DFT results

r²SCAN gives a neutral Si-on-Zn antisite (4-fold site) in Sr2Zn3Al4Si [P-4m2] (30-atom cell, from the pure elements) a defect formation energy of 0.17 eV.
HSE predicts that a neutral Rh vacancy in CaRh3Ga2 [P6/mmm] (36-atom cell, from the pure elements) (remark: doubtful: it includes the strain energy of another functional's geometry) has a defect formation energy of 1.57 eV.
r²SCAN predicts that a neutral germanium-on-platinum antisite (Ge$_{\mathrm{Pt}}$) (site 3 of 3) in Ca$_2$Pt$_4$NiGe$_3$ [No. 115] (30-atom supercell, referenced to the pure elements) has a defect formation energy of 1.06 eV.
HSE gives a neutral copper vacancy (V$_{\mathrm{Cu}}$) (site 4 of 4) in Pt$_3$Cu$_7$ [No. 2] (in the platinum-rich limit, using a cell of 30 atoms) (remark: doubtful: it includes the strain energy of another functional's geometry) a defect formation energy of 1.18 eV.
r2SCAN+SOC predicts that a neutral tin vacancy (V$_{\mathrm{Sn}}$) in ordered Sn$_{0.25}$Ge$_{0.75}$Te [No. 6] (32-atom supercell, referenced to the pure elements) (remark: doubtful: it includes the strain energy of another functional's geometry) has a defect formation energy of 0.44 eV.
GGA-PBEsol gives a neutral Ti vacancy (site 1 of 2) in TiTaC [R3m] (24-atom cell, from the pure elements) a defect formation energy of 4.37 eV.
DFT-LDA gives a neutral N vacancy (next to 3 Ga and 1 Sc) in InGa3ScAlN6 [R3] (24-atom cell, from the pure elements) (remark: doubtful: it includes the strain energy of another functional's geometry) a defect formation energy of 3.79 eV.
PBEsol+D3(BJ) gives a neutral nitrogen vacancy (V$_{\mathrm{N}}$) (next to 1 Ge) in ordered Sn$_{1.5}$Ge$_{0.5}$SiN$_4$ [No. 160] (28-atom supercell, referenced to the pure elements) (remark: doubtful: it includes the strain energy of another functional's geometry) a defect formation energy of 2.05 eV.